DFT results

Within r²SCAN, a Ga atom (bonded to 5 O; 3.65 Å from the defect) at an O vacancy (charge +2; the missing O was bonded to 1 In, 2 Ga and 1 Zn; nearest metals Ga at 2.1 Å, In at 2.2 Å, Ga at 2.3 Å, Zn at 2.4 Å and Ga at 3.6 Å) in amorphous InGaZnO4 (cooled at 270 K/ps) (remark: not checked against measurements; a learned potential made the glass; without the cell's charged background, about 0.2 eV higher per unit of positive charge; with the core hole its sign may differ) is found to have a Ga 1s binding energy shift in the initial-state approximation, relative to the Ga mean in the pristine film of 0.31 eV and an initial-state ΔBE(Ga 1s) vs. the same atom without the defect of 0.22 eV.

Within r²SCAN, a Ga atom (with a share of the trapped electrons; neighbours O at 1.88, 1.88 and 1.90 Å; nearest metal In at 2.77 Å; 1.32 Å from the defect) at an O vacancy (charge 0; the missing O was bonded to 2 In, 1 Ga and 1 Zn; nearest metals Ga at 1.3 Å, In at 2.0 Å, In at 2.4 Å, Zn at 2.5 Å and In at 3.5 Å) in a-InGaZnO (In:Ga:Zn = 4:1:1) (remark: not checked against measurements; a learned potential made the glass; with the core hole its sign may differ) is found to have a Ga 1s binding energy shift in the initial-state approximation, relative to the Ga mean in the pristine film of 0.54 eV and an initial-state ΔBE(Ga 1s) vs. the same atom without the defect of 0.23 eV.

Within r²SCAN, a Ga atom (bonded to 4 O; 3.05 Å from the defect) at an O vacancy holding two H (charge 0; as two H on metals; the missing O was bonded to 1 Ga and 3 Zn; nearest metals Ga at 1.8 Å, Zn at 2.0 Å, Zn at 2.2 Å, Zn at 2.2 Å and Ga at 3.0 Å) in a-InGaZnO (In:Ga:Zn = 1:3:2) (remark: not checked against measurements; a learned potential made the glass; with the core hole its sign may differ) is found to have a Ga 1s binding energy shift in the initial-state approximation, relative to the Ga mean in the pristine film of 0.01 eV and an initial-state ΔBE(Ga 1s) vs. the same atom without the defect of 0.14 eV.

Within r²SCAN, a Ga atom (neighbours O at 1.84, 1.88, 1.91 and 1.93 Å; nearest metal Ga at 2.95 Å; 2.35 Å from the defect) at an O vacancy (charge +2; the missing O was bonded to 1 In and 2 Ga; nearest metals Ga at 2.3 Å, Ga at 2.3 Å, Ga at 2.6 Å, Ga at 2.8 Å and In at 3.1 Å) in amorphous In-Ga oxide (In:Ga = 1:1) (remark: not checked against measurements; a learned potential made the glass; without the cell's charged background, about 0.2 eV higher per unit of positive charge; with the core hole its sign may differ) is found to have a Ga 1s binding energy shift in the initial-state approximation, relative to the Ga mean in the pristine film of 0.56 eV and an initial-state ΔBE(Ga 1s) vs. the same atom without the defect of 0.38 eV.

Within r²SCAN, a Ga atom (bonded to 5 O; 3.56 Å from the defect) at interstitial H (charge -1; as H on metal; nearest metals Zn at 1.8 Å, In at 1.9 Å, Zn at 2.8 Å, Ga at 3.0 Å and Zn at 3.2 Å) in a-InGaZnO (In:Ga:Zn = 1:2:1) (remark: not checked against measurements; a learned potential made the glass; usually not the lowest form at this charge; includes a lasting rearrangement of the glass; without the cell's charged background, about 0.2 eV higher per unit of positive charge; with the core hole its sign may differ) is found to have a Ga 1s binding energy shift in the initial-state approximation, relative to the Ga mean in the pristine film of 0.30 eV and an initial-state ΔBE(Ga 1s) vs. the same atom without the defect of 0.00 eV.

A Ga atom (neighbours O at 1.78, 1.90, 1.93 and 1.97 Å; nearest metal Ga at 2.84 Å; 2.37 Å from the defect) at an O vacancy (charge +2; the missing O was bonded to 1 Ga and 2 Zn; nearest metals Zn at 1.9 Å, Ga at 2.4 Å, Zn at 2.5 Å, Ga at 2.8 Å and Zn at 3.6 Å) in amorphous In-Ga-Zn oxide (In:Ga:Zn = 1:3:6) was studied in r²SCAN (remark: not checked against measurements; a learned potential made the glass; without the cell's charged background, about 0.2 eV higher per unit of positive charge; with the core hole its sign may differ), where its Ga 1s binding energy shift in the initial-state approximation, relative to the Ga mean in the pristine film equals 0.60 eV and its initial-state ΔBE(Ga 1s) vs. the same atom without the defect equals 0.76 eV.

Within r²SCAN, a Ga atom (bonded to 6 O; 3.62 Å from the defect) at interstitial H (charge +1; as a hydroxyl; nearest metals In at 2.5 Å, In at 2.7 Å, In at 2.7 Å, In at 2.7 Å and Zn at 2.7 Å) in amorphous In-Ga-Zn oxide (In:Ga:Zn = 2:2:1) (remark: not checked against measurements; a learned potential made the glass; includes a lasting rearrangement of the glass; without the cell's charged background, about 0.2 eV higher per unit of positive charge; with the core hole its sign may differ) is found to have a Ga 1s binding energy shift in the initial-state approximation, relative to the Ga mean in the pristine film of -0.51 eV and an initial-state ΔBE(Ga 1s) vs. the same atom without the defect of -0.18 eV.

A Ga atom (bonded to 4 O; 3.74 Å from the defect) at an O vacancy holding one H (charge -1; as H on metal; the missing O was bonded to 2 In and 1 Ga; nearest metals Ga at 1.8 Å, In at 2.2 Å, In at 2.2 Å, Ga at 3.4 Å and In at 3.5 Å) in a-InGaZnO (In:Ga:Zn = 2:3:1) was studied in r²SCAN (remark: not checked against measurements; a learned potential made the glass; it may ionize in a larger cell; metals trap two of the electrons, and in HSE06 such forms are almost never as stable as charge +1; includes a lasting rearrangement of the glass; without the cell's charged background, about 0.2 eV higher per unit of positive charge; with the core hole its sign may differ), where its Ga 1s binding energy shift in the initial-state approximation, relative to the Ga mean in the pristine film equals 0.17 eV and its initial-state ΔBE(Ga 1s) vs. the same atom without the defect equals -0.02 eV.

Within r²SCAN, a Ga atom (bonded to 5 O; 3.55 Å from the defect) at interstitial H (charge -1; as a hydroxyl; nearest metals Ga at 2.4 Å, Ga at 2.7 Å, In at 2.7 Å, Ga at 2.9 Å and Ga at 3.6 Å) in amorphous indium gallium oxide with an atomic In:Ga ratio of 1:5 (remark: not checked against measurements; a learned potential made the glass; metals trap two of the electrons, and in HSE06 such forms are almost never as stable as charge +1; includes a lasting rearrangement of the glass; without the cell's charged background, about 0.2 eV higher per unit of positive charge; with the core hole its sign may differ) is found to have a Ga 1s binding energy shift in the initial-state approximation, relative to the Ga mean in the pristine film of -0.16 eV and an initial-state ΔBE(Ga 1s) vs. the same atom without the defect of -0.02 eV.

A Ga atom (neighbours O at 1.80, 1.83, 1.86 and 1.89 Å; nearest metal Ga at 3.13 Å; 2.51 Å from the defect) at interstitial H (charge +1; as a hydroxyl; nearest metals Ga at 2.5 Å, In at 2.7 Å, In at 3.0 Å, In at 3.3 Å and Zn at 3.5 Å) in amorphous In-Ga-Zn oxide (In:Ga:Zn = 2:1:1) was studied in r²SCAN (remark: not checked against measurements; a learned potential made the glass; without the cell's charged background, about 0.2 eV higher per unit of positive charge; with the core hole its sign may differ), where its Ga 1s binding energy shift in the initial-state approximation, relative to the Ga mean in the pristine film equals 0.42 eV and its initial-state ΔBE(Ga 1s) vs. the same atom without the defect equals 0.41 eV.

A Ga atom (bonded to 4 O; 3.99 Å from the defect) at interstitial H (charge -1; as a hydroxyl; nearest metals Ga at 2.4 Å, Ga at 2.4 Å, Ga at 2.5 Å, Ga at 2.8 Å and Ga at 3.2 Å) in Ga$_2$O$_3$ in the amorphous phase was studied in r²SCAN (remark: not checked against measurements; a learned potential made the glass; metals trap two of the electrons, and in HSE06 such forms are almost never as stable as charge +1; includes a lasting rearrangement of the glass; without the cell's charged background, about 0.2 eV higher per unit of positive charge; with the core hole its sign may differ), where its Ga 1s binding energy shift in the initial-state approximation, relative to the Ga mean in the pristine film equals -0.01 eV and its initial-state ΔBE(Ga 1s) vs. the same atom without the defect equals 0.07 eV.

Within r²SCAN, a Ga atom (bonded to 4 O; 3.60 Å from the defect) at interstitial H (charge -1; as H on metal; nearest metals Zn at 1.7 Å, In at 1.9 Å, Ga at 2.9 Å, Zn at 3.4 Å and Zn at 3.5 Å) in a-InGaZnO (In:Ga:Zn = 1:1:2) (remark: not checked against measurements; a learned potential made the glass; usually not the lowest form at this charge; without the cell's charged background, about 0.2 eV higher per unit of positive charge; with the core hole its sign may differ) is found to have a Ga 1s binding energy shift in the initial-state approximation, relative to the Ga mean in the pristine film of -0.28 eV and an initial-state ΔBE(Ga 1s) vs. the same atom without the defect of 0.03 eV.

A Ga atom (bonded to 4 O; 3.99 Å from the defect) at an O vacancy holding one H (charge +1; as H on metal; the missing O was bonded to 3 In and 1 Ga; nearest metals Ga at 1.7 Å, In at 2.2 Å, In at 2.5 Å, Ga at 3.3 Å and In at 3.4 Å) in amorphous In-Ga oxide (In:Ga = 3:1) was studied in r²SCAN (remark: not checked against measurements; a learned potential made the glass; without the cell's charged background, about 0.2 eV higher per unit of positive charge; with the core hole its sign may differ), where its Ga 1s binding energy shift in the initial-state approximation, relative to the Ga mean in the pristine film equals 0.47 eV and its initial-state ΔBE(Ga 1s) vs. the same atom without the defect equals 0.40 eV.

Within r²SCAN, a Ga atom (neighbours O at 1.83, 1.85, 1.87 and 1.89 Å; nearest metal Zn at 3.06 Å) in a-InGaZnO (In:Ga:Zn = 1:4:1) (sample 2, generated by quenching, no defect introduced) (remark: not checked against measurements; a learned potential made the glass) is found to have a Ga 1s binding energy shift in the initial-state approximation, relative to the Ga mean in the pristine film of -0.02 eV.

A Ga atom (bonded to 4 O; 3.30 Å from the defect) at an O vacancy (charge +2; the missing O was bonded to 2 In and 2 Zn; nearest metals Zn at 2.1 Å, In at 2.4 Å, In at 2.5 Å, Zn at 2.5 Å and In at 3.2 Å) in amorphous In-Ga-Zn oxide (In:Ga:Zn = 3:1:2) was studied in r²SCAN (remark: not checked against measurements; a learned potential made the glass; without the cell's charged background, about 0.2 eV higher per unit of positive charge; with the core hole its sign may differ), where its Ga 1s binding energy shift in the initial-state approximation, relative to the Ga mean in the pristine film equals -0.06 eV and its initial-state ΔBE(Ga 1s) vs. the same atom without the defect equals -0.03 eV.

Within r²SCAN, a Ga atom (bonded to 4 O; 3.41 Å from the defect) at an O vacancy holding one H (charge -1; as H on metal; the missing O was bonded to 2 In and 2 Ga; nearest metals Ga at 1.9 Å, Ga at 2.4 Å, In at 2.5 Å, In at 2.6 Å and In at 2.7 Å) in amorphous indium gallium oxide with an atomic In:Ga ratio of 1:2 (remark: not checked against measurements; a learned potential made the glass; metals trap two of the electrons, and in HSE06 such forms are almost never as stable as charge +1; without the cell's charged background, about 0.2 eV higher per unit of positive charge; with the core hole its sign may differ) is found to have a Ga 1s binding energy shift in the initial-state approximation, relative to the Ga mean in the pristine film of 0.04 eV and an initial-state ΔBE(Ga 1s) vs. the same atom without the defect of -0.09 eV.